Calculated properties

compound & space group & functional & calculated blueshift of the optical absorption onset from the electronic band gap [eV] & birefringence value (Δn) at λ = 589 nm & RI at 589 nm \\
\hline
trigonal Al₂SiTe & P3̄m1 & an independent-particle absorption spectrum (r²SCAN+rVV10, shifted to HSE06's gap) & 1.19 & 0.475 & 3.68 \\